formula & symmetry & functional & result \\
\hline
TlMnNpS₄ & P2₁/m, monoclinic & DFT (r2SCAN) & density of states at the Fermi level with spin-orbit coupling 0.17 per eV per atom \\
Ca₂Ir₃Sn & R3̄m, rhombohedral & DFT (r2SCAN) & density of states at the Fermi level with spin-orbit coupling 0.93 per eV per atom \\
Hf2CrPd9 & P4/mmm & DFT (r2SCAN) & density of states at the Fermi level with spin-orbit coupling 0.41 per eV per atom \\
Sr2Zr2Sb2OF2 & I4/mmm & DFT (r2SCAN) & density of states at the Fermi level with spin-orbit coupling 0.11 per eV per atom \\
WAl2 & P6422 & DFT (r2SCAN) & density of states at the Fermi level with spin-orbit coupling 0.66 per eV per atom; binding energy per atom relative to free atoms (SOC included) 4.95 eV atom⁻¹ \\
SrCuMnTe3 & Cmcm & r2SCAN+rVV10 & density of states at the Fermi level with spin-orbit coupling 0.42 per eV per atom \\
CaOsO₄ & Cmcm, orthorhombic & DFT (r2SCAN) & density of states at the Fermi level with spin-orbit coupling 0.37 per eV per atom; binding energy per atom relative to free atoms (SOC included) 5.45 eV atom⁻¹ \\
Hf3NiPd3As4 & Pm & DFT (r2SCAN) & density of states at the Fermi level with spin-orbit coupling 0.08 per eV per atom \\